Calculations on an ordered monolayer of the phosphonic acid C8H19O3P (R-PO(OH)2 → RPO3* + H2, R = octyl) on uncoated TiN(100) substrate (3.74 molecules/nm², 1 per cell) with optB88-vdW on rev-vdW-DF2 geometries (remark: not checked against measurements) yield an energy change per molecule on reaction of the gas with the uncoated surface (negative if energy is released) of -3.78 eV.
Calculations on an ordered monolayer of the sulfonic acid C18H38O3S (R-SO3H → RSO3* + H*, R = octadecyl, H* on a surface anion) on bare α-Al2O3(0001) (2.56 molecules per nm², 1 per cell) with r2SCAN+rVV10 on rev-vdW-DF2 geometries (remark: not checked against measurements) yield an energy change per molecule on reaction of the gas with the uncoated surface (negative if energy is released) of -4.33 eV.
With BEEF-vdW on rev-vdW-DF2 geometries, we obtain for an ordered monolayer of the phosphonic acid C10H6F17O3P (R-PO(OH)2 → RPO3H* + ½ H2, R = 1H,1H,2H,2H-perfluorodecyl) on bare Cu(111) (2.6 molecules per nm², 1 per cell) (remark: not checked against measurements) an energy change per molecule on reaction of the gas with the uncoated surface (negative if energy is released) of -1.31 eV and a substrate work function before coating of 4.99 eV.
With rev-vdW-DF2, we obtain for an ordered monolayer of the carboxylic acid C13H23F3O2 (R-COOH → RCOO* + ½ H2, R = 12,12,12-trifluorododecyl) on bare Mo(110) (3.58 molecules per nm², 1 per cell) (remark: not checked against measurements; a carboxylate has bent over, and binds through its carbon too) an energy change per molecule on reaction of the gas with the uncoated surface (negative if energy is released) of -3.40 eV and an area-normalized reaction energy with respect to the uncoated substrate and the vapor (negative values favorable) of -12.2 eV/nm².
Calculations on an ordered monolayer of the thiol C11H25NS (R-SH → RS* + H*, R = 11-aminoundecyl, H* on a surface anion) on bare monoclinic HfO2(-111) (2.29 molecules per nm², 1 per cell) with BEEF-vdW on rev-vdW-DF2 geometries (remark: not checked against measurements) yield an energy change per molecule on reaction of the gas with the uncoated surface (negative if energy is released) of -1.84 eV.
Calculations on an ordered monolayer of the silanetriol C12H28O3Si (O-H* + R-Si(OH)3 → O-Si(OH)2R* + H2O, R = dodecyl) on β-Si3N4(0001) (6.0 OH/nm², 6.0 NH/nm²) (2 molecules/nm², 1 per cell) with r2SCAN+rVV10 on rev-vdW-DF2 geometries (remark: not checked against measurements; the silanes aren't cross-linked) yield an energy change per molecule on reaction of the gas with the uncoated surface (negative if energy is released) of -1.57 eV.
With rev-vdW-DF2, we obtain for an ordered monolayer of the carboxylic acid C19H38O2 (R-COOH → RCOO* + ½ H2, R = octadecyl) on clean Ag(111) (5.56 molecules/nm², 2 per cell) (remark: not checked against measurements) an energy change per molecule on reaction of the gas with the uncoated surface (negative if energy is released) of -1.72 eV, an area-normalized reaction energy with respect to the uncoated substrate and the vapor (negative values favorable) of -9.6 eV/nm² and a substrate work function before coating of 4.77 eV.
With r2SCAN+rVV10 on rev-vdW-DF2 geometries, we obtain for an ordered monolayer of the alkyne C8H6 (Si-H* + R-C≡CH → Si-CH=CHR*, R = phenyl) on H-terminated Si(100)-(2×1) (one H per dimer atom) (3.38 molecules/nm², 2 per cell) (remark: not checked against measurements) an energy change per molecule on reaction of the gas with the uncoated surface (negative if energy is released) of -2.54 eV.
Calculations on an ordered monolayer of the thiol C18H38S (R-SH → RS* + H*, R = octadecyl, H* on a surface anion) on uncoated AlN(10-10) substrate (3.24 molecules/nm², 1 per cell) with BEEF-vdW on rev-vdW-DF2 geometries (remark: not checked against measurements) yield an energy change per molecule on reaction of the gas with the uncoated surface (negative if energy is released) of -4.08 eV.
Calculations on an ordered monolayer of the alcohol C12H26O (R-OH → RO* + H*, R = dodecyl, H* on a surface anion) on uncoated Cu2O(111) substrate (4.84 molecules/nm², 3 per cell) with rev-vdW-DF2 (remark: not checked against measurements; a non-stoichiometric surface may be more stable; not every molecule is bonded to the surface; protons moved, so the layer isn't quite the equation's product; includes a rearrangement of the surface) yield an energy change per molecule on reaction of the gas with the uncoated surface (negative if energy is released) of -1.96 eV and an area-normalized reaction energy with respect to the uncoated substrate and the vapor (negative values favorable) of -9.5 eV/nm².
With r2SCAN+rVV10 on rev-vdW-DF2 geometries, we obtain for an ordered monolayer of the phosphonic acid C2H7O3P (R-PO(OH)2 → RPO3H* + H*, R = ethyl, H* on a surface anion) on clean monoclinic WO3(001) (3.69 molecules/nm², 2 per cell) (remark: not checked against measurements; protons moved, so the layer isn't quite the equation's product) an energy change per molecule on reaction of the gas with the uncoated surface (negative if energy is released) of -2.25 eV.
With BEEF-vdW on rev-vdW-DF2 geometries, we obtain for an ordered monolayer of the carboxylic acid C11H5F17O2 (R-COOH → RCOO* + ½ H2, R = 1H,1H,2H,2H-perfluorodecyl) on clean Ru(0001) (3.17 molecules/nm², 2 per cell) (remark: not checked against measurements) an energy change per molecule on reaction of the gas with the uncoated surface (negative if energy is released) of -1.87 eV and a substrate work function before coating of 5.23 eV.
Calculations on an ordered monolayer of the thiol C4H10S (R-SH → RS* + H*, R = butyl, H* on a surface anion) on bare anatase TiO2(101) (2.58 molecules per nm², 1 per cell) with BEEF-vdW on rev-vdW-DF2 geometries (remark: not checked against measurements; protons moved, so the layer isn't quite the equation's product) yield an energy change per molecule on reaction of the gas with the uncoated surface (negative if energy is released) of -0.82 eV.
With optB88-vdW on rev-vdW-DF2 geometries, we obtain for an ordered monolayer of the phosphonic acid C12H27O3P (R-PO(OH)2 → RPO3H* + H*, R = dodecyl, H* on a surface anion) on clean monoclinic ZrO2(-111) (4.51 molecules/nm², 2 per cell) (remark: not checked against measurements; a proton has passed between the heads, so the equation gives their average form) an energy change per molecule on reaction of the gas with the uncoated surface (negative if energy is released) of -3.93 eV.
With BEEF-vdW on rev-vdW-DF2 geometries, we obtain for an ordered monolayer of the sulfonic acid C12H26O3S (R-SO3H → RSO3* + ½ H2, R = dodecyl) on bare Co(0001) (3.81 molecules per nm², 1 per cell) (remark: not checked against measurements) an energy change per molecule on reaction of the gas with the uncoated surface (negative if energy is released) of -1.45 eV and a substrate work function before coating of 5.14 eV.
Calculations on an ordered monolayer of the phosphonic acid C12H27O3P (R-PO(OH)2 → RPO3* + H2, R = dodecyl) on clean Ta(110) (4.35 molecules/nm², 1 per cell) with rev-vdW-DF2 (remark: not checked against measurements) yield an energy change per molecule on reaction of the gas with the uncoated surface (negative if energy is released) of -4.72 eV, an area-normalized reaction energy with respect to the uncoated substrate and the vapor (negative values favorable) of -20.5 eV/nm² and a substrate work function before coating of 4.98 eV.
Calculations on an ordered monolayer of the carboxylic acid C12H24O2 (R-COOH → RCOO* + ½ H2, R = undecyl) on clean W(110) (3.54 molecules/nm², 1 per cell) with rev-vdW-DF2 (remark: not checked against measurements; a carboxylate has bent over, and binds through its carbon too) yield an energy change per molecule on reaction of the gas with the uncoated surface (negative if energy is released) of -3.15 eV and an area-normalized reaction energy with respect to the uncoated substrate and the vapor (negative values favorable) of -11.1 eV/nm².
With r2SCAN+rVV10 on rev-vdW-DF2 geometries, we obtain for an ordered monolayer of the thiol C12H26S (R-SH → RS* + H*, R = dodecyl, H* on a surface anion) on bare wurtzite ZnO(10-10) (3.98 molecules/nm², 2 per cell) (remark: not checked against measurements) an energy change per molecule on reaction of the gas with the uncoated surface (negative if energy is released) of -2.91 eV.
With r2SCAN+rVV10 on rev-vdW-DF2 geometries, we obtain for an ordered monolayer of the thiol C11H24S (R-SH → RS* + ½ H2, R = undecyl) on clean Au(111) (4.58 molecules/nm², 1 per cell) (remark: not checked against measurements; without the metal adatoms that real thiolates bind; without the herringbone reconstruction) an energy change per molecule on reaction of the gas with the uncoated surface (negative if energy is released) of -1.51 eV.